Calculated properties

r²SCAN gives Tl3TaO4 (Imm2) a density of 8.30 g cm⁻³ and a cohesive energy of the solid of 4.97 eV atom⁻¹.

r²SCAN predicts that trigonal K4Pd3S2 (P-3m1) has a density of 4.01 g cm⁻³, an energy relative to competing phases of 150 meV/atom and a cohesive energy of the solid of 3.09 eV atom⁻¹.

HSE06 predicts that monoclinic Cu7MgMo3O16(SO4) (Pm) has a density of 4.31 g cm⁻³ and an energy relative to competing phases of 42 meV/atom.

PBEsol predicts that monoclinic Pt6Sn5 (C2/c) has a density of 13.69 g cm⁻³, an energy relative to competing phases of 52 meV/atom and an electronic density of states at the Fermi level N(E_F) of 0.38 per eV per atom.